First-principles data

TPSS predicts that tetragonal Mo-Co compound MoCo (P4/mmm) (+2% biaxial strain in the (001) plane, other dimensions held) has an electronic DOS in a window of about ±0.2 eV centered on the Fermi energy of 0.711 states/eV per atom, a mean Fermi velocity ⟨vF⟩ of 4.804 10⁵ m/s, an energy relative to the unstrained structure of 19.33 meV atom⁻¹ and a mean in-plane stress (negative in compression) of 11.82 GPa.
DFT-r2SCAN predicts that orthorhombic Ta-Mo compound TaMo2 (Cmmm) has an electronic DOS in a window of about ±0.2 eV centered on the Fermi energy of 0.471 states/eV per atom, an unscreened plasma energy averaged over polarisation directions of 7.458 eV and a direction-averaged ρλ of 7.795 10⁻¹⁶ Ω m².
r²SCAN-L gives orthorhombic Mg-Zn-Al compound MgZnAl (Imma) an electronic DOS in a window of about ±0.2 eV centered on the Fermi energy of 0.376 states/eV per atom.
DFT-HSE06 gives B2 RhIn (-1% biaxial strain in the (001) plane) an electronic DOS in a window of about ±0.2 eV centered on the Fermi energy of 0.320 states/eV per atom, a mean Fermi velocity ⟨vF⟩ of 6.600 10⁵ m/s, an energy relative to the unstrained structure of -0.498 meV atom⁻¹ and a mean in-plane stress (negative in compression) of 0.679 GPa.